Simulation summary

1T-TiLiS2 (space group P-3m1) was studied in r2SCAN meta-GGA, where its Curie temperature equals 115 K, its mean field temperature equals 275 K and its magnon bandwidth equals 450 meV.
Within r2SCAN meta-GGA, CuMoTi4 (space group P4/mmm) is found to have a Curie temperature of 21 K, a mean field temperature of 36 K and a Curie Weiss temperature of 36 K.
Within r2SCAN meta-GGA, FeMgSr2O6 (space group Fm-3m) is found to have a Curie temperature of 166 K, a spin wave stiffness of 205 meV Å² and an exchange stiffness of 2.8 pJ/m.
Within r2SCAN meta-GGA, Cu4ZrSc3 (space group P4/mmm) is found to have a Curie temperature of 152 K.
EuBaSiS4 (space group P2_1/m) was studied in r2SCAN+U, where its Curie temperature equals 2.0 K, its mean field temperature equals 3.9 K, its Curie Weiss temperature equals 3.9 K, its magnon bandwidth equals 0.53 meV, its spin wave stiffness equals 0.69 meV Å² and its exchange stiffness equals 0.01 pJ/m.
Ir3MgCa2 (space group P6_3/mmc) was studied in r2SCAN meta-GGA, where its Curie temperature equals 37 K.
CaEuO2H2Cl2 (space group P3m1) was studied in r2SCAN+U, where its Curie temperature equals 5.0 K, its mean field temperature equals 10 K, its Curie Weiss temperature equals 10 K and its magnon bandwidth equals 1.1 meV.
Within r2SCAN meta-GGA, La5Ge2Sb2 (space group Cmce) is found to have a Curie temperature of 50 K, a mean field temperature of 59 K, a Curie Weiss temperature of 59 K and a magnon bandwidth of 56 meV.
VS2 (space group R-3m) was studied in r2SCAN meta-GGA, where its Curie temperature equals 334 K, its mean field temperature equals 536 K, its Curie Weiss temperature equals 536 K, its spin wave stiffness equals 559 meV Å² and its exchange stiffness equals 4.1 pJ/m.
Within r2SCAN meta-GGA, NiAsO2 (space group R-3m) is found to have a Curie temperature of 75 K, a mean field temperature of 96 K, a Curie Weiss temperature of 96 K and a magnon bandwidth of 47 meV.
Within r2SCAN meta-GGA, Pt6NiSb (space group Fmmm) is found to have a Curie temperature of 95 K, a mean field temperature of 102 K, a Curie Weiss temperature of 102 K and a magnon bandwidth of 69 meV.
Within r2SCAN meta-GGA, CrMo5 (space group Cmmm) is found to have a Curie temperature of 488 K, a mean field temperature of 538 K, a Curie Weiss temperature of 538 K and a magnon bandwidth of 379 meV.
Within r2SCAN+U, Eu4OCl6 (space group P6_3mc) is found to have a Curie temperature of 7.1 K, a mean field temperature of 13 K, a Curie Weiss temperature of 13 K, a magnon bandwidth of 1.6 meV, a spin wave stiffness of 1.9 meV Å² and an exchange stiffness of 0.08 pJ/m.
Within r2SCAN meta-GGA, Co2SbTe3 (space group Pm) is found to have a Curie temperature of 268 K, a spin wave stiffness of 2000 meV Å² and an exchange stiffness of 6.3 pJ/m.
Within r2SCAN meta-GGA, Sn2La5Sb2 (space group Cmce) is found to have a Curie temperature of 57 K, a mean field temperature of 73 K, a Curie Weiss temperature of 73 K, a magnon bandwidth of 65 meV, a spin wave stiffness of 357 meV Å² and an exchange stiffness of 0.45 pJ/m.
RhSc4Sb (space group P2_1/m) was studied in r2SCAN meta-GGA, where its Curie temperature equals 157 K and its magnon bandwidth equals 478 meV.
PtVHf2 (space group P4/mmm) was studied in r2SCAN meta-GGA, where its Curie temperature equals 48 K, its mean field temperature equals 66 K, its Curie Weiss temperature equals 66 K and its magnon bandwidth equals 44 meV.
Within r2SCAN+U, B2 EuS is found to have a Curie temperature of 38 K, a mean field temperature of 56 K, a Curie Weiss temperature of 56 K, a magnon bandwidth of 6.8 meV, a spin wave stiffness of 7.2 meV Å² and an exchange stiffness of 0.44 pJ/m. As measured, EuS (NaCl type, Fm-3m) has a Curie-Weiss temperature of 19 K. As measured, EuS (rock salt, Fm-3m) has a Curie temperature of 16.5 K (undoped, insulating).
Within r2SCAN meta-GGA, AlFe2Si (space group P4/mmm) is found to have a Curie temperature of 18 K, a mean field temperature of 20 K, a Curie Weiss temperature of 20 K and a magnon bandwidth of 95 meV.
Within r2SCAN meta-GGA, InY (space group Cmcm) is found to have a Curie temperature of 46 K, a spin wave stiffness of 968 meV Å² and an exchange stiffness of 1.4 pJ/m.
Within r2SCAN meta-GGA, MoNb3Sr4O12 (space group Im-3m) is found to have a Curie temperature of 653 K, a mean field temperature of 774 K and a Curie Weiss temperature of 774 K.
Os3Ba2RbO12 (space group R-3m) was studied in r2SCAN meta-GGA, where its Curie temperature equals 43 K and its magnon bandwidth equals 192 meV.
Within r2SCAN+U, WMgEuSrO6 (space group F-43m) is found to have a Curie temperature of 3.5 K, a mean field temperature of 4.3 K, a Curie Weiss temperature of 4.3 K, a magnon bandwidth of 0.43 meV, a spin wave stiffness of 1.7 meV Å² and an exchange stiffness of 0.04 pJ/m.
Within r2SCAN meta-GGA, Rh6NiCr2 (space group Fmmm) is found to have a Curie temperature of 523 K, a mean field temperature of 582 K, a Curie Weiss temperature of 582 K and a magnon bandwidth of 213 meV.
Al2MnTi3 (space group Cmmm) was studied in r2SCAN meta-GGA, where its Curie temperature equals 243 K, its mean field temperature equals 282 K, its Curie Weiss temperature equals 282 K, its magnon bandwidth equals 291 meV, its spin wave stiffness equals 980 meV Å² and its exchange stiffness equals 4.4 pJ/m.
Within r2SCAN meta-GGA, Zn5MnSc6 (space group Immm) is found to have a Curie temperature of 224 K, a mean field temperature of 284 K, a Curie Weiss temperature of 284 K and a magnon bandwidth of 77 meV.
HfTiNb2 (space group F-43m) was studied in r2SCAN meta-GGA, where its Curie temperature equals 543 K.
Within r2SCAN meta-GGA, Bi2RhLa (space group P4/nmm) is found to have a Curie temperature of 134 K.
EuKPO4 (space group Pnma) was studied in r2SCAN+U, where its Curie temperature equals 1.4 K, its mean field temperature equals 2.1 K, its Curie Weiss temperature equals 2.1 K, its magnon bandwidth equals 0.26 meV, its spin wave stiffness equals 0.53 meV Å² and its exchange stiffness equals 0.02 pJ/m.
PtPd2Ir (space group P4mm) was studied in r2SCAN meta-GGA, where its Curie temperature equals 124 K, its mean field temperature equals 159 K, its Curie Weiss temperature equals 159 K, its magnon bandwidth equals 154 meV, its spin wave stiffness equals 367 meV Å² and its exchange stiffness equals 2.4 pJ/m.
Within r2SCAN meta-GGA, Mn5CrTi4 (space group P4/mmm) is found to have a Curie temperature of 1480 K, a mean field temperature of 2390 K, a Curie Weiss temperature of -1800 K, a magnon bandwidth of 710 meV, a spin wave stiffness of 2210 meV Å² and an exchange stiffness of 27 pJ/m.
Within r2SCAN meta-GGA, Sc6BBi2 (space group Fm-3m) is found to have a Curie temperature of 414 K.